DFT results

[r²SCAN+rVV10] ML α-In2Se3, at -2% biaxial strain, uniform polarization reversal at fixed lattice, starting with the fourfold metal below and sixfold above, s is the path length over all atoms (remark: not checked against measurements): electrostatic potential step ΔV at path length s = 0.4 Å (upper minus lower vacuum) = -1.36 V, electrostatic potential step ΔV at path length s = 0.76 Å (upper minus lower vacuum) = -1.29 V, electrostatic potential step ΔV at path length s = 1.15 Å (upper minus lower vacuum) = -1.12 V, electrostatic potential step ΔV at path length s = 1.59 Å (upper minus lower vacuum) = -0.84 V, electrostatic potential step ΔV at path length s = 1.98 Å (upper minus lower vacuum) = -0.51 V, electrostatic potential step ΔV at path length s = 2.5 Å (upper minus lower vacuum) = 0.03 V